Computed values

compound & symmetry & theory & result & experiment \\
\hline
CrRhS3 & R-3 & r2SCAN+rVV10 & density 5.06 g cm⁻³; atomisation energy per atom 4.58 eV atom⁻¹ & - \\
InGaV2O6 & Pna21 & r2SCAN+U & density 5.63 g cm⁻³; energy relative to the most stable decomposition products 26 meV/atom & - \\
Ti7Ru5Os4Sb4 & R3m & DFT-r2SCAN & density 10.71 g cm⁻³; energy relative to the most stable decomposition products 25 meV/atom; atomisation energy per atom 6.00 eV atom⁻¹ & - \\
Sr3MnGe4As2 & P-3m1 & DFT-r2SCAN & density 5.01 g cm⁻³; energy relative to the most stable decomposition products 103 meV/atom; atomisation energy per atom 3.65 eV atom⁻¹; density of states at the Fermi energy 0.19 per eV per atom & - \\
LaAuS & Cmce & r2SCAN+rVV10 & density 8.82 g cm⁻³; energy relative to the most stable decomposition products 33 meV/atom; atomisation energy per atom 5.42 eV atom⁻¹; density of states at the Fermi energy 0.23 per eV per atom & - \\
Cu3GaO3 & P1 & DFT-r2SCAN & density 6.76 g cm⁻³; energy relative to the most stable decomposition products 45 meV/atom; atomisation energy per atom 4.33 eV atom⁻¹; density of states at the Fermi energy 0.10 per eV per atom & - \\
Co3NiAlSi3 & R3 & DFT-r2SCAN & density 6.61 g cm⁻³; energy relative to the most stable decomposition products 26 meV/atom; atomisation energy per atom 5.06 eV atom⁻¹; density of states at the Fermi energy 0.12 per eV per atom & - \\
Y2WMoN6 & Fm-3m & DFT-r2SCAN & density 7.39 g cm⁻³; energy relative to the most stable decomposition products 286 meV/atom; atomisation energy per atom 5.94 eV atom⁻¹; density of states at the Fermi energy 0.27 per eV per atom & - \\
phosphoric anhydride (P2O5) & P21/m & r2SCAN+rVV10 & density 2.91 g cm⁻³; energy relative to the most stable decomposition products 32 meV/atom; atomisation energy per atom 5.18 eV atom⁻¹ & P2O5 (amorphous): density = 2.37 g/cm³; P4O10 (amorphous): cohesive energy = 1626.8 kcal/mol (298 K, thermochemical) \\
RuNb2O6 & P21 & DFT-r2SCAN & density 6.37 g cm⁻³; energy relative to the most stable decomposition products 26 meV/atom; atomisation energy per atom 6.44 eV atom⁻¹ & - \\
Li3GaP2 & Cmce & DFT-r2SCAN & density 2.57 g cm⁻³; energy relative to the most stable decomposition products -40 meV/atom; atomisation energy per atom 3.14 eV atom⁻¹ & Li3GaP2 (fluorite type): density = 2.48 g/cm³ \\
orthorhombic dicalcium stannide & - & DFT-r2SCAN & density 3.45 g cm⁻³; atomisation energy per atom 3.24 eV atom⁻¹ & density = 3.47 g/cm³ (single crystal, 273 K) \\
Ag2Zn3SiAs4 & Pmma & r2SCAN+rVV10 & density 6.12 g cm⁻³; energy relative to the most stable decomposition products 61 meV/atom; atomisation energy per atom 2.97 eV atom⁻¹; density of states at the Fermi energy 0.15 per eV per atom & - \\
scheelite-type YVO4 & I41/a & DFT-r2SCAN & density 4.78 g cm⁻³; energy relative to the most stable decomposition products 23 meV/atom; atomisation energy per atom 6.63 eV atom⁻¹ & YVO4 (I41/amd): density = 4.22 g/cm³ (298 K) \\
Sn2MoTe5 & P-3m1 & r2SCAN+rVV10 & density 6.66 g cm⁻³; energy relative to the most stable decomposition products 123 meV/atom; atomisation energy per atom 3.32 eV atom⁻¹; density of states at the Fermi energy 0.55 per eV per atom & - \\
Ba3Sn3Bi4 & Pm & DFT-r2SCAN & density 6.67 g cm⁻³; energy relative to the most stable decomposition products 133 meV/atom; atomisation energy per atom 3.06 eV atom⁻¹; density of states at the Fermi energy 0.19 per eV per atom & - \\